Calculated properties

orthorhombic TiSnS$_{4}$ (Imma), substitutional Ga impurity at the Sn site (Ga$_{\mathrm{Sn}}$), 1 in 6 by DFT (PBEsol) => calculated ε(lowest unoccupied) − ε(highest occupied) 0.000 eV
monoclinic Ga$_{3}$AsSb$_{2}$ (Cm), neutral interstitial H (H$_{\mathrm{i}}$), 30-atom cell by DFT (PBE) => calculated ε(lowest unoccupied) − ε(highest occupied) 0.000 eV
In2AsSb (P-4m2) by DFT (LDA) => calculated ε(lowest unoccupied) − ε(highest occupied) 0.000 eV
monoclinic Sn$_{3}$PtSe$_{8}$ (P2/m), neutral interstitial Li (Li$_{\mathrm{i}}$), 24-atom cell by optB88-vdW => calculated ε(lowest unoccupied) − ε(highest occupied) 0.000 eV
IrSi (P213), Pd substituting for Ir, 1 in 16 by TPSS => calculated ε(lowest unoccupied) − ε(highest occupied) 0.000 eV
Sc4Y2O9 (R3), N substituting for O (site 3 of 5), 5.56% N by PBE0 => calculated ε(lowest unoccupied) − ε(highest occupied) 3.462 eV, total spin magnetic moment of the cell 1 μB, largest atomic spin magnetic moment 0.665 μB
cubic InN (F$\bar{4}$3m), substitutional Fe impurity at the In site (Fe$_{\mathrm{In}}$), 1 in 16 by AM05 => calculated ε(lowest unoccupied) − ε(highest occupied) 0.000 eV
half-Heusler TiPtGe (F$\bar{4}$3m), neutral Ge-on-Pt antisite defect (Ge$_{\mathrm{Pt}}$), 24-atom cell by DFT (PBE) => calculated ε(lowest unoccupied) − ε(highest occupied) 0.000 eV
cubic YPtSb (F$\bar{4}$3m), substitutional vanadium impurity at the Y site, 25% V by DFT (r2SCAN) => calculated ε(lowest unoccupied) − ε(highest occupied) 0.000 eV
tetragonal SnS$_{2}$ (I4$_{1}$/amd), substitutional P impurity at the S site (P$_{\mathrm{S}}$), 1 in 16 by DFT (PBE) => calculated ε(lowest unoccupied) − ε(highest occupied) 0.203 eV
monoclinic TaVO$_{5}$ (P2$_{1}$/m), substitutional N impurity at the O site (N$_{\mathrm{O}}$) (site 2 of 5), 10% N by SCAN => calculated ε(lowest unoccupied) − ε(highest occupied) 0.000 eV
monoclinic GaAl$_{2}$PAs$_{2}$ (Cm), neutral P-on-Ga antisite defect (P$_{\mathrm{Ga}}$), 36-atom cell by PBEsol0 => calculated ε(lowest unoccupied) − ε(highest occupied) 1.160 eV
rhombohedral ordered In$_{0.5}$Al$_{0.5}$P$_{0.5}$As$_{0.5}$ (R3m), neutral As vacancy (V$_{\mathrm{As}}$) (next to 3 Al and 1 In), 32-atom cell by r²SCAN+D3(BJ)-ATM => calculated ε(lowest unoccupied) − ε(highest occupied) 0.000 eV
hexagonal PbS (P6$_{3}$mc), substitutional Sb impurity at the S site (Sb$_{\mathrm{S}}$), 1 in 18 by hybrid DFT (HSE06) (remark: doubtful: the step to a band edge, which was taken from another method's bands, may not hold here) => calculated ε(lowest unoccupied) − ε(highest occupied) 0.000 eV
In5AlAs4P2 (Pmm2), Sn substituting for In (site 2 of 3), 1 in 10 by vdW-DF-C09 => calculated ε(lowest unoccupied) − ε(highest occupied) 0.000 eV
trigonal Te by revTPSS => calculated ε(lowest unoccupied) − ε(highest occupied) 0.053 eV
BiTe (P-3m1), In substituting for Bi (site 1 of 3), 1 in 18 by HSE03 => calculated ε(lowest unoccupied) − ε(highest occupied) 0.021 eV
In3GaSe4 (P3m1) by PBEsol+D3(BJ) => calculated ε(lowest unoccupied) − ε(highest occupied) 0.141 eV
tetragonal Y$_{2}$Sc$_{2}$InN$_{5}$ (I4/mmm), substitutional C impurity at the N site (C$_{\mathrm{N}}$) (next to 5 Sc and 1 Y), 20% C by LAK (remark: doubtful: the moment doesn't fit the electron count, so bands are partly filled on this k-mesh) => calculated ε(lowest unoccupied) − ε(highest occupied) 0.000 eV
Hg3STe2 (P3m1), Cd substituting for Hg (next to 4 Te), 1 in 12 by DFT (r2SCAN) => calculated ε(lowest unoccupied) − ε(highest occupied) 0.000 eV
trigonal Ge (P$\bar{3}$m1), neutral interstitial H (H$_{\mathrm{i}}$), under -2% of biaxial strain in the (0001) plane, 36-atom cell by DFT (PBE) => calculated ε(lowest unoccupied) − ε(highest occupied) 0.000 eV
tetragonal In$_{3}$GaAl$_{2}$Sb$_{6}$ (P$\bar{4}$m2), neutral Sb vacancy (V$_{\mathrm{Sb}}$) (site 3 of 3), 24-atom cell by DFT (PBEsol) => calculated ε(lowest unoccupied) − ε(highest occupied) 0.000 eV